First-principles data

crystal, functional, work of separation W_sep [J/m2], minimum interfacial distance [Å], interface dipole [eV]
Pnma Sb2S3(100) on Fm-3m BaF2(111), r2SCAN+rVV10, 0.244, 2.59, 0.231